DFT results

Crystal	Case	Method	Remark	Result
a-Si₃N₄ with 4.3 NH₂/nm² and 4.3 NH/nm²	reaction Ru(PhEt)(Et-chd) → Ru(PhEt)* + Et-chd (Ru(PhEt)(Et-chd) = (1-ethyl-1,4-cyclohexadiene)(ethylbenzene)ruthenium) at a full inhibitor layer of acetic acid (bound by AcOH + NH2* → C2H3O2* + NH3; 4.3 per nm²), less one molecule per cell,, surface cell area 1.16 nm²	HSE06-D3(BJ)//r2SCAN+rVV10	not checked against measurements; from a constrained structure, not a true saddle; its edge-sharing tetrahedra may be unusually reactive; one patch of a glass that a learned potential made; the slab has a lower form	transition-state energy relative to the separated reactants 0.89 eV; shift of the transition-state energy by the inhibitor, inhibited less uninhibited surface, each at its best site 0.07 eV
clean C54-TiSi₂(001) surface	reaction MoCl5 → MoCl4* + Cl* at a full inhibitor layer of trimethoxy(propyl)silane (bound by Si(nPr)(OMe)3 → SiC5H13O2* + CH3O*; 1.3 per nm²), less one molecule per cell,, surface cell area 1.57 nm²	rev-vdW-DF2//r2SCAN+rVV10	not checked against measurements; from a constrained structure, not a true saddle; the slab has a lower form	transition-state energy relative to the separated reactants -7.40 eV; activation energy E_a referenced to the adsorbed state 0.10 eV; shift of the transition-state energy by the inhibitor, inhibited less uninhibited surface, each at its best site -0.59 eV
clean silicon (001) 2×1 surface with one phosphorus atom in the nearest like top-layer site not bonded to the site	reaction AsH3(g) → AsH2* + H* (dissociative adsorption) at the two atoms of one dimer (bare Si and bare Si), 2.36 nm² supercell	RPBE//r2SCAN+rVV10	r2SCAN+rVV10 missed its lab check on barriers	transition-state energy relative to the separated reactants 0.12 eV; barrier for the reverse reaction 2.05 eV
bare Ru(0001) slab	reaction Hf(NEtMe)4 → C12H31HfN4* + H* (by C-H scission; Hf(NEtMe)4 = tetrakis(ethylmethylamido)hafnium) at a full inhibitor layer of 3-hexyne (bound by hexyne → C6H9* + ½ H2; 3.2 per nm²), less one molecule per cell,, surface cell area 1.57 nm²	optB88-vdW//r2SCAN+rVV10	not checked against measurements; an unconfirmed saddle	transition-state energy relative to the separated reactants 0.10 eV; activation energy E_a referenced to the adsorbed state 1.03 eV; shift of the transition-state energy by the inhibitor, inhibited less uninhibited surface, each at its best site 2.73 eV
hydroxylated monoclinic ZrO2(-111), with 4.5 bridging OH per nm²	reaction O-H* + Hf(NMe2)4 → O-Hf(NMe2)3* + HNMe2 (Hf(NMe2)4 = tetrakis(dimethylamido)hafnium) at a full inhibitor layer of acetylacetone (enol) (bound by Hacac + OH* → C5H7O2* + H2O; 3.0 per nm²), 1.33 nm² cell	ωB97M-V//r2SCAN+rVV10	not checked against measurements; a higher saddle may lie on the way; an unconfirmed saddle	transition-state energy relative to the separated reactants 1.91 eV; activation energy E_a referenced to the adsorbed state 2.60 eV; shift of the transition-state energy by the inhibitor, inhibited less uninhibited surface, each at its best site 4.55 eV
bare Co(0001)	reaction Ru(EtCp)2 → Ru(EtCp)* + EtCp* (Ru(EtCp)2 = bis(ethylcyclopentadienyl)ruthenium) at a full inhibitor layer of butanethiol (bound by BuSH → C4H9S* + ½ H2; 6.1 per nm²), less one molecule per cell,, 1.47 nm² cell	rev-vdW-DF2//r2SCAN+rVV10	not checked against measurements; a structure isn't fully relaxed; a surface atom is drawn up, over an unknown barrier; an inhibitor lifts off the surface, over an unknown barrier; from a constrained structure, not a true saddle; includes a rearrangement of the surface; the inhibitors move aside, over an unknown barrier	transition-state energy relative to the separated reactants 4.85 eV; activation energy E_a referenced to the adsorbed state 5.35 eV; shift of the transition-state energy by the inhibitor, inhibited less uninhibited surface, each at its best site 5.24 eV
bare Cu(111) slab	reaction Hf(NMe2)4 → C8H23HfN4* + H* (by C-H scission; Hf(NMe2)4 = tetrakis(dimethylamido)hafnium) at a full inhibitor layer of methanethiol (bound by MeSH → CH3S* + ½ H2; 6.1 per nm²), less one molecule per cell,, surface cell area 1.48 nm²	rev-vdW-DF2//r2SCAN+rVV10	not checked against measurements; the inhibitors move aside, over an unknown barrier	transition-state energy relative to the separated reactants 0.28 eV; activation energy E_a referenced to the adsorbed state 0.61 eV
bare W(110) slab	reaction Mo(C6H6)2 → C12H11Mo* + H* (by C-H scission) at a full inhibitor layer of acetic acid (bound by AcOH → C2H3O2* + ½ H2; 7.4 per nm²), less one molecule per cell,, surface cell area 1.48 nm²	r2SCAN+rVV10	not checked against measurements; a higher saddle may lie on the way; a lower path may exist; a spectator ligand has slipped on or left its metal; a structure isn't fully relaxed	transition-state energy relative to the separated reactants 4.01 eV; shift of the transition-state energy by the inhibitor, inhibited less uninhibited surface, each at its best site 7.85 eV
chlorine-covered silicon (111) surface	reaction SiH2(g) + Cl* → SiH2Cl* (insertion in a surface bond) at a surface Si atom, 1.15 nm² supercell	HSE06-D3(BJ)//r2SCAN+rVV10	not checked against measurements; a structure isn't fully relaxed; other bonds change too; the saddle covers only part of the step; the saddle may be that of another motion	transition-state energy relative to the separated reactants -0.29 eV
pristine TiN(100)	reaction [C5H7O2]* + MoCp2H2 → H* + [C5H7O2]MoH(C5H5)2* (MoCp2H2 = bis(cyclopentadienyl)dihydridomolybdenum) at a full inhibitor layer of acetylacetone (enol) (bound by Hacac → C5H7O2* + ½ H2; 3.4 per nm²), less one molecule per cell,, surface cell area 1.78 nm²	optB88-vdW//r2SCAN+rVV10	not checked against measurements; from a constrained structure, not a true saddle; the constraint may raise the top	transition-state energy relative to the separated reactants 2.47 eV; activation energy E_a referenced to the adsorbed state 3.12 eV
amorphous SiO2 with 4.1 OH per nm²	reaction [C5H12O2Si]H* + RuO4 → [C5H12O2Si]ORuO2(OH)* at a full inhibitor layer of trimethoxy(propyl)silane (bound by Si(nPr)(OMe)3 + H* → SiC5H13O2* + CH4O; 2.8 per nm²), less one molecule per cell,, 1.45 nm² cell	HSE06-D3(BJ)//r2SCAN+rVV10	not checked against measurements; its electronic state is in doubt; one patch of a glass that a learned potential made; the slab has a lower form	transition-state energy relative to the separated reactants 0.28 eV; activation energy E_a referenced to the adsorbed state 0.97 eV
fluorosilicate glass (SiOF) with 7% F (modelled as Si36F8O68)	reaction Si-F + NH3 → Si-NH2 + HF of one molecule with one Si-F bond, at one 1.58 Å bond picked as typical, with the attacked Si bonded to F at 1.58, O at 1.61, O at 1.61 and O at 1.61 Å, and the leaving F to 1 Si	r2SCAN on r2SCAN+rVV10 geometries	barely checked against measurements; the glass is a bond-switching model; probably about 0.2 eV too low, to judge by coupled cluster on molecules	relative TS energy ΔE_TS (w.r.t. the gas-phase reactant and guest-free glass) 1.00 eV; E_a (from the molecule's lowest state next to the bond) 1.34 eV
amorphous organosilicate dielectric (SiCOH) containing one -CH3 group per silicon atom (simulated as Si₂₂C₂₂O₃₃H₆₆)	reaction Si-O + HBr → Si-Br + H-O of one molecule with one Si-O bond, at one 1.64 Å bond picked for a low transition state, with the attacked Si bonded to O at 1.62, O at 1.64, O at 1.65 and C at 1.84 Å, and the leaving O to 2 Si at an angle of 127° to the bond	r2SCAN on r2SCAN+rVV10 geometries	barely checked against measurements; the glass is a bond-switching model; probably about 0.2 eV too low, to judge by coupled cluster on molecules	relative TS energy ΔE_TS (w.r.t. the gas-phase reactant and guest-free glass) 1.04 eV; E_a (from the molecule's lowest state next to the bond) 1.27 eV
amorphous HfO₂ with 6.7 OH/nm²	reaction O-H* + Hf(MeCp)2Me2 → O-Hf(MeCp)Me2* + MeCpH (Hf(MeCp)2Me2 = dimethylbis(methylcyclopentadienyl)hafnium) at a full inhibitor layer of butanethiol (bound by BuSH + OH* → C4H9S* + H2O; 3.3 per nm²), less one molecule per cell,, surface cell area 1.19 nm²	rev-vdW-DF2//r2SCAN+rVV10	not checked against measurements; an unconfirmed saddle; one patch of a glass that a learned potential made	transition-state energy relative to the separated reactants 0.58 eV; activation energy E_a referenced to the adsorbed state 1.41 eV; shift of the transition-state energy by the inhibitor, inhibited less uninhibited surface, each at its best site 0.45 eV
hydrogenated amorphous silicon nitride (SiN:H) with 20% H (modelled as Si44N62H26)	reaction Si-H + HF → Si-F + H2 of one molecule with one Si-H bond, lowest found in a search over such bonds	PBE0-D3(BJ) on r2SCAN+rVV10 geometries	barely checked against measurements; the glass is a bond-switching model; probably about 0.2 eV too low, to judge by coupled cluster on molecules	relative TS energy ΔE_TS (w.r.t. the gas-phase reactant and guest-free glass) 0.57 eV
amorphous Al₂O₃ with 7.2 OH/nm²	reaction O-H* + Mo(NtBu)2(NMe2)2 → O-Mo(NtBu)2(NMe2)* + HNMe2 (Mo(NtBu)2(NMe2)2 = bis(tert-butylimido)bis(dimethylamido)molybdenum) at a full inhibitor layer of aniline (bound by aniline + OH* → C6H6N* + H2O; 4.5 per nm²), surface cell area 1.11 nm²	HSE06-D3(BJ)//r2SCAN+rVV10	not checked against measurements; a surface atom is drawn up, over an unknown barrier; from a constrained structure, not a true saddle; one patch of a glass that a learned potential made; the slab has a lower form	transition-state energy relative to the separated reactants 9.67 eV; shift of the transition-state energy by the inhibitor, inhibited less uninhibited surface, each at its best site 10.87 eV